Simulation summary

Task: estimate the SevenNet-l3i5 (machine-learned potential) result for LaTi2Ir3 (space group P4/mmm).
Answer: B_0 165 GPa

Task: estimate the MACE-MPA-0 (machine-learned potential) result for intermetallic SrMgPd2 (space group R-3m, No. 166).
Answer: B_0 46 GPa

Task: estimate the DFT (PBEsol) result for Mg3ZnSTe3 (space group R3m).
Answer: B_0 43 GPa

Task: estimate the N12 result for the zirconium aluminum carbide Zr3AlC (space group Pm-3m, No. 221).
Answer: B_0 148 GPa

Task: estimate the r2SCAN meta-GGA result for the zirconium carbide Zr5C (space group R-3m, No. 166).
Answer: B_0 102 GPa

Q: What does PET-OMat-S (machine-learned potential) give for Zr3ScFe2Pd2 (space group I4mm) (remark: doubtful: it relaxed to a cell whose proportions differ from the given one's by over 8%)?
A: The B_0 is 123 GPa.

Task: estimate the DFT (PBEsol) result for the magnesium mercury oxide Mg7HgO8 (space group Cmmm, No. 65).
Answer: B_0 154 GPa

Q: What does PET-OMAD-S (machine-learned potential) give for the copper indium selenide CuInSe2 (space group P3m1, No. 156)?
A: The B_0 is 56 GPa.
In the lab, CuInSe2 (chalcopyrite, I-42d) shows a bulk modulus of 53.6 GPa.

Task: estimate the SevenNet-l3i5 (machine-learned potential) result for Hf6Mo2WPd3 (space group Cmmm).
Answer: B_0 154 GPa

Task: estimate the GFN1-xTB (tight binding) result for Ga6N5As (space group P31m).
Answer: B_0 84 GPa

Q: What does DFT (PBEsol) give for the scandium indium sulfide Sc2In2S (space group R-3m, No. 166)?
A: The B_0 is 70 GPa.

Q: What does DFT (PBEsol) give for ZnHg3Se4 (space group Cm)?
A: The B_0 is 52 GPa.